DFT results

tetragonal Co5TaTi4 (space group P4/mmm, tetragonal)
functional: r²SCAN
volume: 13.6 Å³ per atom

trigonal MnO6PbPt (space group P-31c, trigonal)
functional: r²SCAN
volume: 11.4 Å³ per atom